DFT results

Formula & Case & Method & Wiberg bond order from Zn to ammonia & Wiberg bond order from Zn to hydroxide & Lowest Wiberg bond order from Zn to water & Highest Wiberg bond order from Zn to water \\
\hline
aqueous [Zn(NH3)(OH)(H2O)3]⁺ & trigonal bipyramidal, singlet & ωB97M-V/SMD//B3LYP-D4 with no outer waters & 0.20 & 0.25 & 0.08 & 0.11 \\